Calculated properties

When an O atom (neighbours Ga at 1.84 Å (which has 4 O), Ga at 1.85 Å (4 O), In at 2.16 Å (5 O); 2.94 Å from the defect) at an O vacancy (charge 0; the missing O was bonded to 2 Ga and 1 Zn; nearest metals Zn at 1.4 Å, Ga at 1.7 Å, Ga at 2.8 Å, Ga at 3.6 Å and In at 3.7 Å) in amorphous InGaZnO4 of low density (5.24 g/cm³) is calculated with r2SCAN with a full core hole (remark: such values missed their lab check; a learned potential made the glass), the O K-edge absorption onset shift relative to the same atom without the defect is -0.31 eV and the defect-induced shift of the same atom's O K-edge absorption centroid is 0.04 eV. When an O atom (of a hydroxyl; neighbours In at 2.13 Å (which has 6 O), In at 2.25 Å (6 O), In at 2.34 Å (6 O); H at 1.008 Å; 1.01 Å from the defect) at interstitial H (charge +1; as a hydroxyl; nearest metals Zn at 2.2 Å, In at 2.6 Å, In at 2.7 Å, In at 2.8 Å and In at 2.9 Å) in amorphous mixed oxide of indium, gallium and zinc in the atomic proportions 10:1:1 is calculated with LAK with a full core hole on r2SCAN geometries (remark: such values missed their lab check; a learned potential made the glass), the O K-edge absorption onset shift relative to the same atom without the defect is 2.04 eV and the defect-induced shift of the same atom's O K-edge absorption centroid is 1.36 eV.